With optB88-vdW//rev-vdW-DF2, we obtain for a CH3O adlayer on the Si-terminated IrSi(011) surface (axes b < a < c) (1.57 nm² of surface per periodic cell) (remark: not checked against measurements; the surface itself rearranges; may be far too high, as forms that rebuild the surface were set aside) an adlayer energy of formation normalized per adsorbate, 12.7 adsorbates per nm², reference gases CH4, H2O and H2 of 0.83 eV.
Calculations on an adlayer of CH3O on Si-terminated TiSi(210) (axes b < c < a) (0.97 nm² cell) with optB88-vdW//rev-vdW-DF2 (remark: not checked against measurements; the surface itself rearranges; at best metastable in rev-vdW-DF2; may be far too high, as forms that rebuild the surface were set aside) yield an adlayer energy of formation normalized per adsorbate, 14.4 adsorbates per nm², reference gases CH4, H2O and H2 of 1.06 eV.
Calculations on ruthenium adatoms on the (10-11) face of ruthenium (0.93 nm² of surface per periodic cell) with r²SCAN+rVV10//rev-vdW-DF2 (remark: not checked against measurements) yield an E_f per adsorbate at 1.1 nm⁻² (average, referenced to bulk Ru) of 0.86 eV and an E_f per adsorbate at 15.1 nm⁻² (average, referenced to bulk Ru) of -0.02 eV.
With RPBE//rev-vdW-DF2, we obtain for an adlayer of N(CH3)2 on Si-terminated Mo5Si3(110) (1.01 nm² cell) (remark: not checked against measurements) an adlayer energy of formation normalized per adsorbate, 1.0 adsorbates per nm², reference gases CH4, NH3 and H2 of 1.82 eV, an adlayer energy of formation normalized per adsorbate, 2.0 adsorbates per nm², reference gases CH4, NH3 and H2 of 2.10 eV, an adlayer energy of formation normalized per adsorbate, 3.0 adsorbates per nm², reference gases CH4, NH3 and H2 of 2.04 eV, an adlayer energy of formation normalized per adsorbate, 4.0 adsorbates per nm², reference gases CH4, NH3 and H2 of 2.27 eV, an adlayer energy of formation normalized per adsorbate, 5.0 adsorbates per nm², reference gases CH4, NH3 and H2 of 2.46 eV and an adlayer energy of formation normalized per adsorbate, 6.0 adsorbates per nm², reference gases CH4, NH3 and H2 of 3.01 eV.